[PBE+U] GdNb3O9 (space group C2/m): lattice parameter a = 12.67 Å, b lattice parameter = 7.649 Å, cell parameter along the c axis = 6.562 Å, β angle of the conventional unit cell = 94.50 deg
[DFT (r2SCAN)] trigonal ordered ZnS₀.₅Se₀.₅ (space group P3m1, trigonal), uniaxial [112̄0] strain of +3%: lattice parameter a = 3.898 Å, cell parameter along the c axis = 25.45 Å, volumetric mass density = 4.698 g/cc, average nearest-neighbor distance = 2.368 Å, minimum first-shell distance around Zn = 2.329 Å, longest center-to-vertex distance in the Zn coordination polyhedron = 2.459 Å
[DFT (r2SCAN)] Ti4Si3Ge (space group Fmmm), +1.2% uniaxial strain along [001]: lattice parameter a = 7.273 Å, b lattice parameter = 7.551 Å, cell parameter along the c axis = 8.696 Å, volumetric mass density = 4.846 g/cc, average nearest-neighbor distance = 2.621 Å, minimum first-shell distance around Ge = 2.621 Å
[DFT (PBEsol)] tetragonal NiCuAl₃ (space group I4mm, tetragonal): lattice parameter a = 2.804 Å, cell parameter along the c axis = 16.79 Å, volumetric mass density = 5.114 g/cc, average nearest-neighbor distance = 2.517 Å